| Formula | Space group | Method | Quadrupole coupling size (Nb) [MHz] | Highest NQR line (Nb) [MHz] | Field gradient Vzz (I) [×10²¹ V/m²] | Field gradient's asymmetry (I) | Quadrupole coupling size (I) [MHz] | Highest NQR line (I) [MHz] |
|---|---|---|---|---|---|---|---|---|
| Cs$_{2}$NbI$_{4}$Cl$_{2}$ | I4/mmm | r2SCAN+rVV10 | 20.7 | 3.45 | 29.5 | 0.22 | 491 | 146 |